DFT results

r2SCAN run on BaAg2SiTe4 (I222), (010) surface finished: surface energy = 0.21 J/m²
r2SCAN run on IrLaO4 (P21/c), (001) surface plane finished: surface energy = 1.01 J/m²
r2SCAN+rVV10 run on C15 Fe2Y, (100) surface plane finished: surface energy = 1.72 J/m²
r2SCAN+rVV10 run on inverse spinel zinc orthostannate (Imma), (110) surface plane finished: surface energy = 1.40 J/m²
r2SCAN+rVV10 run on RbCuSe4 (P212121), (001) surface finished: surface energy = 0.25 J/m²
r2SCAN run on L12 Fe3Pt (Pm-3m), (110) surface finished: surface energy = 2.15 J/m²
r2SCAN run on CoMnP (Pnma), (210) surface plane finished: surface energy = 1.63 J/m²
r2SCAN run on Cu2HfGa (P63/mmc), (20-21) surface finished: surface energy = 2.10 J/m²
r2SCAN+rVV10 run on BaCu2O2 (I41/amd), (001) surface finished: surface energy = 0.95 J/m²
r2SCAN run on Ca16Ge16PN31 (C2), (11-1) surface finished: surface energy = 1.29 J/m²
r2SCAN run on Er4O12Zr3 (P-1), (111) surface plane finished: surface energy = 1.02 J/m²
r2SCAN run on B16MoNb15 (Cmm2), (010) surface plane finished: surface energy = 3.33 J/m²
r2SCAN run on AuN4Ti5 (P63/mmc), (0001) surface plane finished: surface energy = 1.90 J/m²
r2SCAN run on AgCuAl2S4 (I-42m), (102) surface finished: surface energy = 0.54 J/m²
r2SCAN run on La2Rh2In (C2/c), (021) surface finished: surface energy = 0.95 J/m²
r2SCAN run on Tl7S5 (C2/m), (201) surface finished: surface energy = 0.10 J/m²
r2SCAN+rVV10 run on CsHgScTe3 (Cmcm), (011) surface finished: surface energy = 0.37 J/m²
r2SCAN+rVV10 run on Al8In3MnSb12 (P1), (001) surface plane finished: surface energy = 0.77 J/m²
r2SCAN+rVV10 run on Bi3CuLa5 (P63/mcm), (0001) surface plane finished: surface energy = 0.94 J/m²
r2SCAN run on zirconium germanate (P-421m), (201) surface plane finished: surface energy = 0.94 J/m²
r2SCAN run on As4LaPd6 (P-6m2), (20-21) surface plane finished: surface energy = 0.80 J/m²
r2SCAN+U+rVV10 run on Fe9O10 (P-1), (010) surface plane finished: surface energy = 1.25 J/m²
r2SCAN run on Ag4In8Sr (I4/mmm), (310) surface plane finished: surface energy = 0.57 J/m²
r2SCAN run on CoMoP2 (P63/mmc), (11-28) surface plane, spin polarisation off finished: surface energy = 1.96 J/m²